Calculated properties

* α-cristobalite SiO2(101) surface with 4.9 single silanol groups/nm², reaction O-WF5* + H → O-WF4* + HF (ligand's removal by a hydrogen atom; following O-H* + WF6 → O-WF5* + HF; the grafted W is bonded to one O of the surface), 1.63 nm² cell: r²SCAN+rVV10 highest occupied orbital energy E_HOMO of the unreacted slab (vacuum level at zero) -8.51 eV, lowest unoccupied eigenvalue of the slab prior to the step (E_vac = 0) -5.16 eV, change in outward dipole moment per cell from the initial surface to the transition state 0.15 e Å
* H-passivated Si(100)-2×1 with each dimer atom bonded to one H, 1.18 nm² cell: HSE06-D3(BJ)//r²SCAN+rVV10 energy of the highest occupied electronic state of the slab with respect to the vacuum level -5.49 eV, lowest unoccupied level of the slab relative to vacuum -3.37 eV